First-principles data

## wurtzite beryllium selenide, +1.5% biaxial strain in the (11-20) plane
PBEsol on HSE06 bands+SOC results
isotropically averaged hole mobility (T = 300 K): 285.8 cm²/Vs
mean in-plane hole mobility at 300 K (plane of strain): 180.0 cm²/Vs

## Mg8Cu2AlZn (P422), -0.5% uniaxial strain along [001]
HSE06 results
computed energy gap: 0.00 eV

## tetragonal Y3Au2Ga (P4/mmm)
rMS-RPBEl results
near-Fermi-level density of states (DOS, window half-width ≈ 0.2 eV): 0.549 states/eV per atom

## orthorhombic K2Na2MgZn3P4 (Fmm2), +3% uniaxial strain along [100], other dimensions held
LDA results
ΔE vs. the undeformed cell: 5.628 meV per atom
σ (uniaxial, tension positive): 2.858 GPa

## tetragonal Hf2Ge (I4/mcm), +0.5% uniaxial strain along [110]
PBEsol results
near-Fermi-level density of states (DOS, window half-width ≈ 0.2 eV): 0.385 states/eV per atom
ΔE vs. the undeformed cell: 0.327 meV per atom
σ (uniaxial, tension positive): 1.081 GPa

## tetragonal MgSc3Ag2 (P4/mmm), on the lattice of MgSc3Pd2
PET-MAD-S 1.6 (machine-learned potential) results
lowest q = 0 optical phonon frequency ν_opt (minus sign if imaginary): 80.94 1/cm

## rhombohedral magnesium selenide (R3m), +2% uniaxial strain along [1-100]
r2SCAN results
static εr: 6.8

## orthorhombic In3AsS2 (Immm), on the lattice of Sc3AsS2
HSE06 results
near-Fermi-level density of states (DOS, window half-width ≈ 0.2 eV): 0.214 states/eV per atom